First-principles data

[DFT-r2SCAN] Ni2Ir5Au2 [P-3m1]: energy of formation = 0.06 eV per atom
[r2SCAN+rVV10] La3NTe3 [P-1]: energy of formation = -1.88 eV per atom
[r2SCAN+rVV10] MgGaIO6 [P42nm]: energy of formation = -1.51 eV per atom
[r2SCAN+rVV10] BaO2 [Pa-3]: energy of formation = -1.95 eV per atom [measured: BaO2 (I4/mmm): formation enthalpy -634.3 kJ/mol, or -2.191 eV/atom (single crystal, 298 K)]
[DFT-r2SCAN] Ni3AuGe4 [Pm]: energy of formation = -0.13 eV per atom
[DFT-r2SCAN] IrPdSi [F-43m]: energy of formation = -0.63 eV per atom
[r2SCAN+rVV10] BaAc7Sb5Te2Se [Pmmm]: energy of formation = -1.71 eV per atom
[r2SCAN+rVV10] BaLaSb [P4/nmm]: energy of formation = -1.06 eV per atom
[DFT-r2SCAN] Zr2Ir [I4/mcm]: energy of formation = -0.73 eV per atom
[DFT-r2SCAN] Zn4In8Se15S [P3m1]: energy of formation = -0.69 eV per atom
[DFT-r2SCAN] Sr7Ru2O12 [Pbam]: energy of formation = -2.48 eV per atom
[DFT-r2SCAN] RuPt4 [P4/nmm]: energy of formation = -0.01 eV per atom
[DFT-HSE06] ordered LaGe0.5Si1.5 [Imm2]: energy of formation = -0.70 eV per atom
[DFT-r2SCAN] LiTi2Ta6Nb10C15S6 [P-31m]: energy of formation = -0.88 eV per atom
[DFT-r2SCAN] monoclinic Nb12O29: energy of formation = -2.88 eV per atom
[DFT-r2SCAN] CdCl2 [P42/mnm]: energy of formation = -1.35 eV per atom [measured: CdCl2 (C19, R-3m): formation enthalpy -391.5 kJ/mol (298.15 K)]
[DFT-r2SCAN] LiScCuAl [F-43m]: energy of formation = -0.39 eV per atom
[r2SCAN+D4] Nb3Te2I6 [P3m1]: energy of formation = -0.59 eV per atom
[DFT (LDA)] ZrIrHg [Cmcm]: energy of formation = -0.51 eV per atom
[DFT-r2SCAN] TiRuIrAl [F-43m]: energy of formation = -1.09 eV per atom
[r2SCAN+rVV10] spinel ZnGa2O4 [Fd-3m]: energy of formation = -2.07 eV per atom
[DFT-r2SCAN] Sc5Ti4N7 [C2/m]: energy of formation = -1.88 eV per atom
[r2SCAN+rVV10] AsTeS2 [P1]: energy of formation = -0.04 eV per atom
[DFT-r2SCAN] La3Sb2Se3 [P21/m]: energy of formation = -1.84 eV per atom
[r2SCAN+rVV10] K6H4O [R-3c]: energy of formation = -0.51 eV per atom
[r2SCAN+U+rVV10] Mo2Re2O13 [Cmc21]: energy of formation = -1.75 eV per atom
[HSE06+D3] h-BN [P63/mmc]: energy of formation = -1.35 eV per atom [measured: formation enthalpy -60.2 kcal/mol (hexagonal, 298 K, fluorine combustion calorimetry)]
[r2SCAN+U] BaCuO2 [Cmcm]: energy of formation = -1.91 eV per atom
[DFT-PBEsol] MgRhAl [I4mm]: energy of formation = -0.59 eV per atom
[DFT-r2SCAN] Hf3GeSe7 [P-3]: energy of formation = -1.27 eV per atom
[DFT-r2SCAN] Mo6Ru3PtN2 [P-6m2]: energy of formation = -0.20 eV per atom
[DFT-r2SCAN] Ti8Re2Os7Si2 [I4/mmm]: energy of formation = -0.76 eV per atom